Crystal	Symmetry	Method	Calculated least direct gap [eV]
HgCd2Br4Cl2	R-3m	HSE06 hybrid DFT	3.15
Ge4TeS3	#146	HSE06 hybrid DFT	1.18
cubic antiperovskite Sr3AsN	-	r2SCAN+rVV10	0.73
AgCuBr2	#122	r2SCAN+rVV10	0.67